First-principles data

compound & symmetry & case & method & net spin on all the Ca atoms [electrons] & net spin on all the Ga atoms [electrons] & net spin on all the Li atoms [electrons] & net spin on all the O atoms [electrons] \\
\hline
beta-gallium sesquioxide & C2/m, #12 & Li_i-Ca_Ga complex, charge +1, spin 1/2, on the Ga site with 6 O at a mean 2.00 Å, about C1 symmetry & DD-PBE0 on HSE06 geometries & 0.00 & -0.01 & 0.00 & 1.02 \\